Computed values

ωB97M(2) with measured sublimation enthalpies and rev-vdW-DF2's formation energy of the solid predicts that the reaction 5 TiCl4(g) + 13 SiH3CH3(g) → Ti5Si3(s) + 10 SiCl2(g) + 13 H2(g) + 13 CH4(g) (remark: the same calculation in ωB97M-V missed its lab check) has a ΔHr at 298 K of 10.92 eV. ωB97M-V with measured sublimation enthalpies gives the reaction Ni(dmap)2(g) + 2 SiH(CH3)3(g) → Ni(s) + 2 Si(CH3)3(OCH(CH2N(CH3)2)(CH3))(g) + H2(g) (dmap: 1-dimethylamino-2-propoxide) (remark: this method missed its lab check) a ΔHr at 298 K of -2.73 eV. CCSD(T) with measured sublimation enthalpies and rev-vdW-DF2's formation energy of the solid gives the reaction 2 MoOCl4(g) + 21/2 SiH2Cl2(g) → MoSi2(s) + MoO2Cl2(g) + 3/2 SiCl4(g) + 7 SiHCl3(g) + 7 H2(g) a ΔHr at 298 K of -8.05 eV. ωB97M(2) with measured sublimation enthalpies and rev-vdW-DF2's formation energy of the solid predicts that the reaction Co(iPr-amd)2(g) + Si2Cl6(g) → CoSi2(s) + 6 C2H4(g) + 4 HCN(g) + 6 HCl(g) (iPr-amd: N,N'-diisopropylacetamidinate) (remark: the same calculation in ωB97M-V missed its lab check) has a ΔHr at 298 K of 13.32 eV. ωB97M(2) with measured sublimation enthalpies predicts that the reaction Ru(cymene)(chd)(g) + 69/4 O2(g) → Ru(s) + 16 CO2(g) + 17/2 H2(g) + 5/2 H2O(g) (chd: 1,3-cyclohexadiene, cymene: p-cymene) (remark: the same calculation in ωB97M-V missed its lab check) has a ΔHr at 298 K of -71.02 eV. CCSD(T) with measured sublimation enthalpies and rev-vdW-DF2's formation energy of the solid predicts that TiSi2 deposition via Ti(C6H6)2(g) + 2 SiH3CH3(g) → TiSi2(s) + C6H6(g) + 4 C2H2(g) + 5 H2(g) has a ΔHr at 298 K of 7.77 eV. ωB97M(2) with measured sublimation enthalpies gives the reaction Ir(hfac)(CO)2(g) + 1/4 B2H6(g) → Ir(s) + 1/2 BH2OC(CF3)(CHC(CF3)(O))(g) + 1/2 Hhfac(g) + 2 CO(g) (Hhfac: hexafluoroacetylacetone (enol), hfac: hexafluoroacetylacetonate) (remark: the same calculation in ωB97M-V missed its lab check) a ΔHr at 298 K of 0.92 eV. CCSD(T) with measured sublimation enthalpies gives the reaction Rh(acac)(cod)(g) + BH3(g) → Rh(s) + BH2OC(CH3)(CHC(CH3)(O))(g) + 19/20 CHCCHCHCCH(g) + 23/10 CH4(g) (acac: acetylacetonate, cod: 1,5-cyclooctadiene) a ΔHr at 298 K of 0.63 eV.